θ-Al₂O₃, N–vacancy complex (N_O–V_Al), charge -1, spin 1/2, on the Al site with 4 O at a mean 1.77 Å and the O site with 3 Al at a mean 1.79 Å, about C1 symmetry, nucleus: O with 3 Al at 1.76 to 1.89 Å, 3.12 Å from the atom with the most spin; r2SCAN on HSE06 geometries (remark: this charge is never the stable one; in a test radical the isotropic part was over 25% off the all-electron value); ¹⁷O isotropic hyperfine coupling constant -5.17 MHz; A_dip(¹⁷O) (A∥ = A_iso + 2A_dip) -2.91 MHz
interfacial In dangling bond backed by two As and one O, with F added, in Al₂O₃ on In-terminated InAs(001), 0.5 Å into the InAs from interface 2, the lower cation-terminated (001) face of InAs against Al2O3; r²SCAN (remark: one site in one model; a nearby site is lower; a lower state of another sort isn't counted; the site was built around H, so may be tight; a lower structure may be missing; the passivant also bonds to other atoms; includes a wider rearrangement of the stack; not checked against measurements); binding energy of F relative to an interstitial F 7.3 Å into the InAs, E_F at the VBM of InAs (positive = bound) 0.9 eV; ΔE_b (positive if bound) with respect to F_i 7.3 Å deep in the InAs, E_F at midgap(InAs) 0.9 eV; binding energy (positive if bound) relative to interstitial F 7.3 Å into the InAs, Fermi level at the CBM of InAs 0.9 eV